rev-vdW-DF2 predicts that the band of the bend of NH bonded to Mo and Si (the higher in wavenumber of 2 such; one mode per cell) at the reacting site after the step N-H* + MoO2Cl2 → N-MoO2Cl* + HCl on Si(100)-(2×1), with one NH2 and one H on each dimer, and every NH2 on the same side of the row (1.2 nm² cell) (remark: not checked against measurements; the product may have lower forms) has an IR intensity per cell with the field normal to the surface of 16 km/mol. HSE06-D3(BJ) gives the band of the symmetric N-H stretch of weakly hydrogen-bonded NH2 bonded to Si (the higher in wavenumber of 2 such; 3 modes per cell) at the reacting site before the step N-H* + HfCl4 → N-HfCl3* + HCl on α-cristobalite SiO2(101) with 4.9 NH2 per nm² (1.6 nm² cell) (remark: not checked against measurements; one of several forms of this termination) an IR intensity per cell with the field normal to the surface of 2.7 km/mol.